Computed values

Q: What does r2SCAN+rVV10 give for PdTeSe (space group P3m1)?
A: The share of sunlight that a flat surface absorbs is 28 %, the plasmonic quality −ε1/ε2 at 633 nm is 0.81, the reflectance at 633 nm is 75 %, the transmittance of daylight through a film 10 nm thick is 18 %, the contrast of the reflectance between polarisations at 633 nm is 7 points and the mean ε2 of the transitions between bands from 800 to 2500 nm is 51.5.

Q: What does DFT-r2SCAN give for NiSiTe (space group F-43m)?
A: The share of sunlight that a flat surface absorbs is 35 %, the plasmonic quality −ε1/ε2 at 633 nm is 0.36, the reflectance at 633 nm is 68 %, the transmittance of daylight through a film 10 nm thick is 17 %, the contrast of the reflectance between polarisations at 633 nm is 0 points and the mean ε2 of the transitions between bands from 800 to 2500 nm is 71.5.

Q: What does DFT-r2SCAN give for Ta2Se3 (space group P21/m)?
A: The share of sunlight that a flat surface absorbs is 60 %, the transmittance of daylight through a film 200 nm thick is 0.0 %, the reflectance at 633 nm is 35 %, the plasmonic quality −ε1/ε2 at 633 nm is 0.00 and the contrast of the reflectance between polarisations at 633 nm is 2 points.

Q: What does DFT-r2SCAN give for Hg1 Mg8 Pd1 (space group #123)?
A: The share of sunlight that a flat surface absorbs is 15 %, the plasmonic quality −ε1/ε2 at 800 nm is 1.56, the reflectance at 800 nm is 85 % and the transmittance of daylight through a film 10 nm thick is 22 %.

Q: What does DFT-r2SCAN give for Ba1 Pt1 Si1 (space group #198)?
A: The share of sunlight that a flat surface absorbs is 53 %, the plasmonic quality −ε1/ε2 at 532 nm is 0.00, the reflectance at 532 nm is 45 %, the transmittance of daylight through a film 10 nm thick is 29 % and the contrast of the reflectance between polarisations at 532 nm is 0 points.

Q: What does r2SCAN+rVV10 give for PdTa2Se6 (space group C2/m)?
A: The share of sunlight that a flat surface absorbs is 63 %, the plasmonic quality −ε1/ε2 at 633 nm is 0.00, the reflectance at 633 nm is 36 %, the transmittance of daylight through a film 10 nm thick is 38 %, the contrast of the reflectance between polarisations at 633 nm is 12 points and the mean ε2 of the transitions between bands from 800 to 2500 nm is 6.8.

Q: What does DFT-r2SCAN give for Al1 Ca1 Zn1 (space group #62)?
A: The share of sunlight that a flat surface absorbs is 39 %, the plasmonic quality −ε1/ε2 at 300 nm is 0.87, the reflectance at 300 nm is 58 %, the transmittance of daylight through a film 10 nm thick is 20 % and the contrast of the reflectance between polarisations at 300 nm is 3 points.

Task: estimate the DFT-r2SCAN result for S1 Se2 Zr2 (space group #12).
Answer: share of sunlight that a flat surface absorbs 55 %, plasmonic quality −ε1/ε2 at 633 nm 0.00, reflectance at 633 nm 30 % and share of daylight that a film 10 nm thick passes 65 %

Task: estimate the DFT-r2SCAN result for B1 Na1 Pt1 (space group #55).
Answer: share of sunlight that a flat surface absorbs 59 %, plasmonic quality −ε1/ε2 at 633 nm 0.00, reflectance at 633 nm 12 % and transmittance of daylight through a film 10 nm thick 79 %

Task: estimate the DFT-r2SCAN result for Al1 Pt1 Sr1 (space group #62).
Answer: share of sunlight that a flat surface absorbs 40 %, plasmonic quality −ε1/ε2 at 633 nm 0.26, reflectance at 633 nm 52 %, transmittance of daylight through a film 10 nm thick 32 %, contrast of the reflectance between polarisations at 633 nm 4 points and mean ε2 of the transitions between bands from 800 to 2500 nm 34.8

Q: What does DFT-r2SCAN give for Ge2 Ru2 Sr1 (space group #139)?
A: The share of sunlight that a flat surface absorbs is 53 %, the plasmonic quality −ε1/ε2 at 633 nm is 0.00, the reflectance at 633 nm is 40 %, the transmittance of daylight through a film 10 nm thick is 34 %, the contrast of the reflectance between polarisations at 633 nm is 16 points and the mean ε2 of the transitions between bands from 800 to 2500 nm is 26.9.

Q: What does DFT-r2SCAN give for P1 Re2 (space group #62)?
A: The share of sunlight that a flat surface absorbs is 48 %, the plasmonic quality −ε1/ε2 at 633 nm is 0.00, the reflectance at 633 nm is 52 %, the transmittance of daylight through a film 10 nm thick is 16 % and the contrast of the reflectance between polarisations at 633 nm is 5 points.

Q: What does DFT-r2SCAN give for LiPd2Sn (space group Fm-3m)?
A: The share of sunlight that a flat surface absorbs is 26 %, the plasmonic quality −ε1/ε2 at 633 nm is 1.77, the reflectance at 633 nm is 73 %, the transmittance of daylight through a film 10 nm thick is 59 %, the contrast of the reflectance between polarisations at 633 nm is 0 points and the ratio of the second-greatest to the greatest of the three principal plasma energies is 1.

Q: What does DFT-r2SCAN give for yttrium dialuminide (YAl₂) (space group #227)?
A: The share of sunlight that a flat surface absorbs is 41 %, the plasmonic quality −ε1/ε2 at 633 nm is 0.00, the reflectance at 633 nm is 62 %, the transmittance of daylight through a film 10 nm thick is 14 %, the contrast of the reflectance between polarisations at 633 nm is 0 points and the mean ε2 of the transitions between bands from 800 to 2500 nm is 29.8.

Task: estimate the DFT-r2SCAN result for Ca1 Hg1 In6 (space group #225).
Answer: share of sunlight that a flat surface absorbs 14 %, plasmonic quality −ε1/ε2 at 532 nm 2.32, reflectance at 532 nm 85 %, transmittance of daylight through a film 10 nm thick 20 % and contrast of the reflectance between polarisations at 532 nm 0 points

Task: estimate the r2SCAN+rVV10 result for Cl1 Te4 Th1 Y1 (space group #107).
Answer: share of sunlight that a flat surface absorbs 55 %, plasmonic quality −ε1/ε2 at 633 nm 0.00, reflectance at 633 nm 32 % and contrast of the reflectance between polarisations at 633 nm 8 points

Q: What does DFT-r2SCAN give for Au5 K1 (space group #191)?
A: The share of sunlight that a flat surface absorbs is 41 %, the plasmonic quality −ε1/ε2 at 555 nm is 0.00, the reflectance at 555 nm is 49 %, the transmittance of daylight through a film 10 nm thick is 33 % and the contrast of the reflectance between polarisations at 555 nm is 44 points.

Q: What does r2SCAN+rVV10 give for Ba4 Hg3 Pt1 (space group #123)?
A: The share of sunlight that a flat surface absorbs is 40 % and the plasmonic quality −ε1/ε2 at 800 nm is 0.72.

Task: estimate the r2SCAN+rVV10 result for Bi1 S2 Ta1 (space group #187) (wavelength: 633, thickness: 10).
Answer: share of sunlight that a flat surface absorbs 46 %, transmittance of daylight through a film 10 nm thick 44 %, width of the hyperbolic range of photon energy 0.56 eV and contrast of the reflectance between polarisations at 633 nm 24 points

Task: estimate the DFT-r2SCAN result for TlBa2TeO6 (space group R-3).
Answer: share of sunlight that a flat surface absorbs 80 % and transmittance of daylight through a film 200 nm thick 30 %

Q: What does DFT-r2SCAN give for Al3 Zn1 (space group #221)?
A: The share of sunlight that a flat surface absorbs is 11 %, the plasmonic quality −ε1/ε2 at 300 nm is 4.72, the reflectance at 300 nm is 90 % and the transmittance of daylight through a film 10 nm thick is 7 %.

Task: estimate the DFT-r2SCAN result for As1 Pd1 Se1 (space group #198).
Answer: share of sunlight that a flat surface absorbs 48 %, plasmonic quality −ε1/ε2 at 633 nm 0.00 and reflectance at 633 nm 46 %

Task: estimate the DFT-r2SCAN result for half-Heusler MgCuSb (space group F-43m).
Answer: share of sunlight that a flat surface absorbs 57 %, plasmonic quality −ε1/ε2 at 633 nm 0.00, reflectance at 633 nm 44 % and transmittance of daylight through a film 10 nm thick 24 %

Q: What does DFT-r2SCAN give for Al3 Ca2 Mg1 (space group #166)?
A: The share of sunlight that a flat surface absorbs is 33 %, the plasmonic quality −ε1/ε2 at 300 nm is 0.79, the reflectance at 300 nm is 59 % and the transmittance of daylight through a film 10 nm thick is 28 %.

Task: estimate the r2SCAN+rVV10 result for Bi2 Pd1 (space group #225).
Answer: share of sunlight that a flat surface absorbs 28 % and plasmonic quality −ε1/ε2 at 800 nm 0.63

Task: estimate the r2SCAN+rVV10 result for Mo2BC (space group Cmcm).
Answer: share of sunlight that a flat surface absorbs 38 %, plasmonic quality −ε1/ε2 at 633 nm 0.00 and reflectance at 633 nm 62 %

Task: estimate the DFT-r2SCAN result for Cs1 Nb1 Pt1 (space group #129).
Answer: share of sunlight that a flat surface absorbs 58 %, transmittance of daylight through a film 200 nm thick 0.0 %, reflectance at 633 nm 34 %, plasmonic quality −ε1/ε2 at 633 nm 0.00 and contrast of the reflectance between polarisations at 633 nm 9 points

Q: What does DFT-r2SCAN give for Ga1 Pt1 Sc1 (space group #62)?
A: The share of sunlight that a flat surface absorbs is 43 %, the plasmonic quality −ε1/ε2 at 633 nm is 0.00, the reflectance at 633 nm is 45 % and the share of daylight that a film 10 nm thick passes is 33 %.

Q: What does r2SCAN+rVV10 give for Sc1 Si1 Zn1 (space group #187)?
A: The share of sunlight that a flat surface absorbs is 50 %, the plasmonic quality −ε1/ε2 at 633 nm is 0.00, the reflectance at 633 nm is 51 %, the transmittance of daylight through a film 10 nm thick is 26 % and the contrast of the reflectance between polarisations at 633 nm is 17 points.

Q: What does DFT-r2SCAN give for Ni1 Sn3 Sr1 (space group #107)?
A: The share of sunlight that a flat surface absorbs is 39 %, the plasmonic quality −ε1/ε2 at 532 nm is 0.40, the reflectance at 532 nm is 61 %, the transmittance of daylight through a film 10 nm thick is 19 % and the contrast of the reflectance between polarisations at 532 nm is 11 points.

Task: estimate the DFT-r2SCAN result for Au2 Cd1 In2 (space group #194).
Answer: share of sunlight that a flat surface absorbs 19 %, plasmonic quality −ε1/ε2 at 633 nm 1.32, reflectance at 633 nm 79 % and transmittance of daylight through a film 10 nm thick 22 %

Q: What does DFT-r2SCAN give for 2H-silver nickel oxide (space group #194)?
A: The share of sunlight that a flat surface absorbs is 65 % and the transmittance of daylight through a film 200 nm thick is 1 %.